{"formula": "gaseous LaOF", "case": "name: fluorooxolanthanum", "xc": "ωB97M-V//ωB97X-D3(BJ)", "remark": "the ion may have a lower form", "La 6s share of the extra electron's orbital in the relaxed anion [%]": 59, "La 5d share of the extra electron's orbital in the relaxed anion [%]": 6, "share of the extra electron's orbital in the relaxed anion that lies outside the free atoms' occupied shells [%]": 34, "root-mean-square radius of the extra electron's orbital in the relaxed anion [Å]": 3.2}